DFT results

We ran harmonic transition-state theory on optB88-vdW//rev-vdW-DF2 on the elementary step Si2H6* → SiH3SiH2* + H* on N(CH3)2-covered Mo(110) with 2.7 preadsorbed N(CH3)2 per nm² (1.12 nm² of surface per periodic cell) (remark: the same calculation in rev-vdW-DF2 missed its lab check on clean surfaces' barriers; the layer rearranges into a higher form than its reference, and a lower one may exist; an adsorbate has partly split; an adsorbed state may be short-lived; no saddle was found on the path; may be too fast, as any rise to the separated fragments isn't counted; a reactant or product has no intact minimum; further bonds break past the saddle) and found that its base-10 logarithm of the per-site reverse rate constant in s⁻¹ at 300 °C and unit coverages is -12.9.